First-principles data

According to r2SCAN+SOC, Cu replacing Zn in cadmium mercury zinc sulfide CdHg2ZnS4 (I-42m) (1 in 4) has a substitutional energy of 1.80 eV.

At the r2SCAN level, K substituting for Sr (13-fold site) in BaSr3Zn2 (P4mm) (1 in 12) shows a DOS within ~0.4 eV of EF of 0.893 states/eV per atom.